First-principles data

When rhombohedral Bi2NiGaO6 (R3) is calculated with r2SCAN+U, the vib. free energy (50 K) is 55 meV/atom, the vib. free energy (100 K) is 52 meV/atom, the vib. free energy (200 K) is 41 meV/atom, the vib. free energy (298 K) is 21 meV/atom, the vib. free energy (600 K) is -78 meV/atom and the vib. free energy (1000 K) is -266 meV/atom. When rhombohedral InGaO3 (R-3) is calculated with r2SCAN meta-GGA, the one-dimensional root-mean-square displacement of oxygen at 0 K is 5.2 pm, the one-dimensional root-mean-square displacement of oxygen at 300 K is 7.0 pm, the one-dimensional root-mean-square displacement of gallium at 0 K is 3.5 pm, the one-dimensional root-mean-square displacement of gallium at 300 K is 6.1 pm, the one-dimensional root-mean-square displacement of indium at 0 K is 3.2 pm and the one-dimensional root-mean-square displacement of indium at 300 K is 6.2 pm. We ran HSE06 with spin–orbit coupling on hole carriers in orthorhombic Li3P7 (P212121) and found that its Seebeck coefficient α for a doping density of 1e+18/cm³ at 600 K is 650 μV K⁻¹, its Seebeck coefficient α for a doping density of 1e+19/cm³ at 600 K is 452 μV K⁻¹, its Seebeck coefficient α for a doping density of 1e+20/cm³ at 600 K is 257 μV K⁻¹ and its Seebeck coefficient α for a doping density of 1e+21/cm³ at 600 K is 84 μV K⁻¹. When triclinic BaFeSn2F8 (P-1) is calculated with r2SCAN+U (remark: without LO-TO splitting), the highest phonon wavenumber at q = 0 (without LO–TO splitting) is 468 cm⁻¹.